1. Mo(CO) on O-precovered Mo(110) (8.0 O/nm²), 1.12 nm² of surface per periodic cell: r²SCAN+rVV10//rev-vdW-DF2 (remark: the same calculation in rev-vdW-DF2 missed its lab check on clean surfaces; the layer rearranges into a higher form than its reference, and a lower one may exist) formation energy (against Mo(s), CH4(g), H2O(g) and H2(g)) 2.68 eV, change in adsorption energy from the clean surface (positive if weaker) 0.77 eV